compound & theory & remark & κ$_{min}$ (Cahill-Pohl, 300 K) [W m⁻¹ K⁻¹] & Cahill-Pohl minimum thermal conductivity at high temperature [W m⁻¹ K⁻¹] & v$_L$ [km s⁻¹] & transverse acoustic velocity [km s⁻¹] \\
\hline
a-In-Si-O (cation ratio In:Si = 85:15) & r²SCAN+rVV10 & a learned potential made the glass & 0.90 & 1.0 & 5.02 & 2.52 \\
a-Ge-S-Se (32 at.% S and 21 at.% Se, balance Ge) & r²SCAN+rVV10 & a learned potential made the glass; its conductivities tend to be high & 0.40 & 0.41 & 2.97 & 1.67 \\